| compound | symmetry | case | theory | electron affinity [eV] |
|---|---|---|---|---|
| Ba4Hf3O10(100) slab | I4/mmm | Ba4Hf3O10-terminated, with Ba4Hf3O10 beneath, from the bulk band edges | HSE06 | 0.16 |